Computed values

CaIn2Sn2 [Cmcm, orthorhombic]
functional: r2SCAN meta-GGA
smallest indium–indium separation d_min: 3.26 Å
nearest-neighbour bond length d(Ca–Sn): 3.27 Å
smallest tin–tin separation d_min: 3.27 Å

Cl4HRb5 [Immm, orthorhombic]
functional: r2SCAN+rVV10
nearest-neighbour bond length d(Rb–H): 3.08 Å
nearest-neighbour bond length d(Rb–Cl): 3.22 Å

Ba2Au3Zn4Sn [P-4m2]
functional: r2SCAN meta-GGA
nearest-neighbour bond length d(Au–Zn): 2.65 Å
nearest-neighbour bond length d(Zn–Sn): 2.75 Å
nearest-neighbour bond length d(Ba–Zn): 3.52 Å

AgBrI [P-1, triclinic]
functional: r2SCAN+rVV10
nearest-neighbour bond length d(Ag–Br): 2.75 Å
smallest iodine–iodine separation d_min: 2.78 Å